An O atom (bonded to 1 In, 2 Ga and 1 Zn; 3.55 Å from the defect) at an O vacancy (charge 0; the missing O was bonded to 2 In, 1 Ga and 1 Zn; nearest metals In at 1.9 Å, Zn at 2.0 Å, Ga at 2.0 Å, In at 2.1 Å and Zn at 3.3 Å) in InGaZnO4 in the amorphous state was studied in r²SCAN (remark: not checked against measurements; a learned potential made the glass; with the core hole its sign may differ), where its O 1s binding energy shift without final-state effects, relative to the O average in the defect-free film equals 0.66 eV and its initial-state O 1s core-level binding energy shift relative to the same atom in the defect-free structure equals -0.01 eV.